Calculations on lithium incorporated on the magnesium sublattice (Li_Mg) in half-Heusler MgCuSn (1 out of 8) with r²SCAN yield a substitutional energy of 0.17 eV.

With r²SCAN, we obtain for phosphorus incorporated on the selenium sublattice (P_Se) in GeSb2SeTe3 [R3m, No. 160] ((0001) biaxial strain ε_∥ = -1.5% (ordered-cell indexing), 1 of 4 sublattice sites) (remark: doubtful: it includes the strain energy of another functional's geometry) a substitutional energy of 0.92 eV.

With GGA-PBEsol, we obtain for chlorine incorporated on the sulfur sublattice (Cl_S) in CdZnSSe [Pmm2, No. 25] (1 out of 8) (remark: doubtful) a substitutional energy of 0.82 eV.

With PBEsol+D3(BJ), we obtain for oxygen incorporated on the nitrogen sublattice (O_N) (site 1 of 6) in InGa5N6 [P3m1, No. 156] (1 out of 18) (remark: doubtful: it includes the strain energy of another functional's geometry) a substitutional energy of -1.30 eV.

Calculations on tantalum incorporated on the hafnium sublattice (Ta_Hf) (next to 2 C and 4 N) in Hf2CN [P-1, No. 2] (1 out of 16) with r²SCAN yield a substitutional energy of 1.59 eV.

Calculations on Sr substituting for Ba in BaTaO3 [Pm-3m] (1 in 8) with GGA-PBEsol (remark: doubtful: it includes the strain energy of another functional's geometry) yield a substitutional energy of 0.13 eV.

Calculations on tin incorporated on the titanium sublattice (Sn_Ti) in beta-TiBr3 [P63/mcm, No. 193] (1 out of 6) with SCAN (remark: doubtful: it includes the strain energy of another functional's geometry) yield a substitutional energy of 2.62 eV.

Calculations on aluminum incorporated on the nickel sublattice (Al_Ni) in NiSbS [P213, No. 198] (1 out of 8) with PET-OMat-S (machine-learned potential) yield a substitutional energy of 0.15 eV.

With GGA-PBE, we obtain for tin incorporated on the scandium sublattice (Sn_Sc) in ScBiO3 [R3c, No. 161] (1 out of 6) a substitutional energy of 6.39 eV.

With GGA-PBE, we obtain for Mn substituting for Tc in Tc [Fm-3m] (1 in 27) a substitutional energy of 0.22 eV.

Calculations on C substituting for N in wurtzite AlN [P63mc] (under +0.75% of biaxial strain in the (0001) plane, 1 in 18) with PBE+D3 (remark: doubtful: it includes the strain energy of another functional's geometry) yield a substitutional energy of 4.79 eV.

Calculations on iodine incorporated on the bromine sublattice (I_Br) in a sheet of Ge2PBr (1 out of 8) with r²SCAN (remark: doubtful: it includes the strain energy of another functional's geometry) yield a substitutional energy of 0.41 eV.